Q: What does r2SCAN+rVV10 with HSE06 band edges give for rhombohedral Sb2Te3 (0001) on cubic CdSe (111)A?
A: The hole barrier from Sb2Te3 into CdSe is 0.313 eV and the electron barrier from CdSe into Sb2Te3 is -0.865 eV.

Q: What does r2SCAN+rVV10 with HSE06 band edges give for F-43m CdTe(110) on Fm-3m Mg2Sn(110)?
A: The hole barrier from CdTe into Mg2Sn is -1.42 eV and the electron barrier from Mg2Sn into CdTe is -0.173 eV.

Q: What does r2SCAN+rVV10 give for the antifluorite Rh2P (111)/hexagonal Sc2O2S (0001) interface (remark: this method failed a lab check: work of separation)?
A: The work of separation per unit area is 0.912 J m⁻².

Task: estimate the an estimate of the branch point (r2SCAN) result for alpha-quartz-type GaAsO4 [P3_121, trigonal].
Answer: branch-point energy relative to the valence band maximum 3.66 eV

Task: estimate the r2SCAN+rVV10 result for the cubic Ni3Ge (110)/monoclinic YNbO4 (010) interface.
Answer: minimum interfacial distance 1.86 Å and dipole-induced potential shift at the interface 0.207 eV

Task: estimate the r2SCAN+rVV10 result for the cubic YN (100)/TiO2 (100) [P4_2/mnm] interface.
Answer: work of separation per unit area 0.748 J m⁻², minimum interfacial distance 2.36 Å and dipole-induced potential shift at the interface -1.96 eV

Q: What does r2SCAN+rVV10 give for the orthorhombic BaPd (010)/body-centered cubic W (100) interface, coincidence cell 2?
A: The work of separation per unit area is 2.09 J m⁻², the minimum interfacial distance is 2.70 Å and the work function difference (BaPd minus W) is -2.29 eV.

Task: estimate the r2SCAN+rVV10 result for the face-centered cubic Al (111)/cubic LuRh2 (110) interface.
Answer: work of separation per unit area 3.98 J m⁻², minimum interfacial distance 2.38 Å and work function difference (Al minus LuRh2) -0.155 eV

Q: What does r2SCAN+rVV10 give for the tetragonal FePt (101)/cubic LaRh2 (111) interface?
A: The work of separation per unit area is 3.16 J m⁻², the minimum interfacial distance is 2.52 Å and the work function difference (FePt minus LaRh2) is 1.86 eV.

Q: What does r2SCAN+rVV10 give for two-layer IrBr3?
A: The separation energy per unit area is 0.228 J m⁻², the tangential interface stiffness (K_t) is 11.8 GPa/nm and the gap between the layers' outermost nuclei is 3.22 Å.

Q: What does r2SCAN+rVV10 with HSE06 band edges give for tetragonal CuAlSe2 (110) on cubic Si (100), coincidence cell 3?
A: The hole barrier from CuAlSe2 into Si is -0.805 eV and the electron barrier from Si into CuAlSe2 is 0.389 eV.

Task: estimate the r2SCAN+rVV10 result for Pna21 MgSiN2(010) on Immm Rb2PtS2(001).
Answer: work of separation per unit area 0.409 J m⁻², minimum interfacial distance 2.63 Å and dipole-induced potential shift at the interface 2.59 eV

Q: What does r2SCAN+rVV10 give for Pnnm FeAs2(101) on Amm2 BaTiO3(010), fit 2?
A: The work of separation per unit area is 0.927 J m⁻², the minimum interfacial distance is 1.95 Å and the dipole-induced potential shift at the interface is 1.33 eV.

Task: estimate the r2SCAN+rVV10 with HSE06 band edges result for a body-centered cubic Nb (110) contact on orthorhombic Cu2ZnSiS4 (010) (remark: this method failed a lab check: a barrier's change between two metals on one substrate).
Answer: n-type Schottky barrier 1.40 eV and p-type Schottky barrier 1.30 eV

Task: estimate the r²SCAN result for Hf2BN [Cmcm, orthorhombic].
Answer: net magnetization 0.00 μB/atom

Q: What does r2SCAN with HSE06 band edges give for Sc on top of a-HfO2 (remark: a learned potential made the glass; doubtful)?
A: The p-type Schottky barrier is 4.49 eV.

Task: estimate the r2SCAN+rVV10 result for the tetragonal K2MgH4 (001)/cubic BaSnO3 (100) interface, coincidence cell 3.
Answer: work of separation per unit area 1.47 J m⁻², minimum interfacial distance 1.83 Å and dipole-induced potential shift at the interface -3.17 eV

Task: estimate the r2SCAN+rVV10 with HSE06 band edges result for cubic GaP (110) on monoclinic YNbO4 (010).
Answer: hole barrier from GaP into YNbO4 3.58 eV and electron barrier from YNbO4 into GaP 0.607 eV

Task: estimate the HSE06 + SOC result for the junction between In0.6875Ga0.3125As and In0.9375Al0.0625As0.25P0.75, (001) orientation, at the in-plane lattice constant of In0.5Al0.5As.
Answer: electron barrier from In0.6875Ga0.3125As into In0.9375Al0.0625As0.25P0.75 0.373 eV, hole barrier from In0.6875Ga0.3125As into In0.9375Al0.0625As0.25P0.75 0.375 eV, computed E_g(In0.6875Ga0.3125As) 0.479 eV and computed E_g(In0.9375Al0.0625As0.25P0.75) 1.23 eV

Q: What does r2SCAN+rVV10 with HSE06 band edges give for cubic ScNiSb (110) on cubic Mg2Si (110)?
A: The hole barrier from ScNiSb into Mg2Si is 0.435 eV and the electron barrier from Mg2Si into ScNiSb is 0.257 eV.

Task: estimate the r2SCAN with HSE06 band edges result for the AlGaAs2 (110)/CoSi2 interface (remark: this method failed a lab check: a barrier's change between two contacts on one III–V crystal; this method failed a lab check: a barrier's change between two nitrides or other such compounds on Si or Ge).
Answer: n-type Schottky barrier 0.927 eV and p-type Schottky barrier 0.813 eV

Task: estimate the r2SCAN+rVV10 result for the cubic NiAl (110)/fcc Cu (100) interface, coincidence cell 2.
Answer: work of separation per unit area 3.22 J m⁻², minimum interfacial distance 2.35 Å and work function difference (NiAl minus Cu) 0.319 eV

Task: estimate the r2SCAN+rVV10 result for the anosovite-type Ta3N5 (110)/hexagonal ZnO (11-20) interface.
Answer: work of separation per unit area 1.58 J m⁻², minimum interfacial distance 1.89 Å and dipole-induced potential shift at the interface 0.335 eV

Q: What does r²SCAN give for Pd3In on amorphous SiO2 (remark: a learned potential made the glass)?
A: The WF_eff is 4.49 eV, the work function of the separated electrode is 4.53 eV and the unrelaxed W_sep is 0.331 J m⁻².

Task: estimate the r2SCAN+rVV10 with HSE06 band edges result for Fm-3m Ag(100) on Fm-3m RbH(100) (remark: this method failed a lab check: a barrier's change between two metals on one substrate).
Answer: n-type Schottky barrier 0.649 eV and p-type Schottky barrier 3.25 eV

Q: What does r2SCAN+rVV10 give for the face-centered cubic Al (111)/hexagonal MoSe2 (0001) interface (remark: this method failed a lab check: work of separation)?
A: The work of separation per unit area is 0.441 J m⁻².

Task: estimate the r2SCAN+rVV10 result for the tetragonal Cu2ZnGeS4 (001)/polar orthorhombic ZrO2 (100) interface.
Answer: work of separation per unit area 0.910 J m⁻², minimum interfacial distance 2.00 Å and dipole-induced potential shift at the interface 0.179 eV

Task: estimate the HSE06 + SOC result for InP/InAs0.5P0.5 on InP(001).
Answer: electron barrier from InP into InAs0.5P0.5 -0.232 eV, hole barrier from InP into InAs0.5P0.5 -0.318 eV, computed E_g(InP) 1.38 eV and computed E_g(InAs0.5P0.5) 0.834 eV

Task: estimate the r2SCAN+rVV10 with HSE06 band edges result for the 2D heterostructure MgCl2/PtO2 (remark: this method failed a lab check: barrier for holes).
Answer: hole barrier from PtO2 into MgCl2 0.925 eV

Q: What does r²SCAN give for La8Ge5I [I-4] (remark: the crystal is unstable)?
A: The −ΔE for reaction with Mg(s) is 1.08 eV per Mg atom.

Task: estimate the r2SCAN+rVV10 with HSE06 band edges result for cubic ZrO2 (110) on anticotunnite Cs2S (100).
Answer: hole barrier from ZrO2 into Cs2S -2.14 eV and electron barrier from Cs2S into ZrO2 -0.358 eV

Task: estimate the r2SCAN+rVV10 with HSE06 band edges result for orthorhombic Gd3GaO6 (110) on TiO2 (101) [P4_2/mnm] (remark: 4f levels left out).
Answer: hole barrier from Gd3GaO6 into TiO2 -0.0892 eV and electron barrier from TiO2 into Gd3GaO6 1.86 eV